Calculated properties

DFT-LDA run on InGaAl2N4 [P-42m], +1.5% biaxial strain in the (100) plane finished: hole effective mass (harmonic mean over directions) = 0.492 m_0, strain energy E_s = 3.642 meV per atom, mean biaxial stress (tension positive) = 3.402 GPa